Task: estimate the r²SCAN+rVV10 result for neutral fluorine at an interstitial site in BaOsCoO6 (P312, #149) (simulation box of 27 atoms).
Answer: net spin moment of the cell 2 μB and largest spin moment on one atom 0.491 μB